Simulation summary

An S atom (bonded to H and C, and to Zr of the surface) of intact adsorbed PhSH on ($\bar{1}$11)-oriented monoclinic ZrO$_{2}$ after surface hydroxylation (4.5 × 10¹⁴ OH/cm² in bridging sites) (surface coverage 0.75 nm⁻²) was studied in PBEsol ΔSCF on r²SCAN+rVV10 geometries (remark: its lab check passed, but had no case like this; at best metastable, as a reacted form is lower), where its S 2p3/2 binding energy (referenced to the vacuum level of the adsorbate-free surface, calibrated to one measured line) equals 168.79 eV.
A surface S atom (bonded to H and Zn; accepting an H bond from N, donating an H bond to S; level with the adsorbate-free surface's top heavy atom) beside reacted SiMe3(NMe2) (turned into C5H16NSi (with H from the slab, with no bond to the surface)) on zinc-blende ZnS(110) at 1 ML H$_{2}$S (one per top Zn), a third of it split into SH and H (surface coverage 0.82 nm⁻²) was studied in PBEsol ΔSCF on r²SCAN+rVV10 geometries (remark: its lab check passed, but had no case like this; the surface is metastable, as it has a lower form; other products may be lower), where its S 2p3/2 binding energy (referenced to the vacuum level of the adsorbate-free surface, calibrated to one measured line) equals 166.60 eV and its sulfur 2p3/2 core-electron binding energy shift (ΔCEBE) from the same level in the substrate equals 0.13 eV.